Computed values

According to DFT-PBE, the (100) surface of SiGe in Pmma (5.9 Å film, hydrogen-capped) has an ionization energy of 4.73 eV.

At the DFT-PBE level, a (110) slab of HfTa₂C₃ in I4/mmm (thickness t = 9.0 Å) shows a work function of 3.36 eV.

According to DFT-PBEsol, a (112̄0) slab of CrCdSTe in P3m1 (thickness t = 7.6 Å) has an ionization energy of 4.65 eV.

According to DFT (LDA), a neutral Hg monovacancy (VHg) in Pt₂HgSe₃ in P3̄m1 (36-atom supercell) has a density of states within about 0.4 eV of the Fermi level of 0.200 states/eV per atom.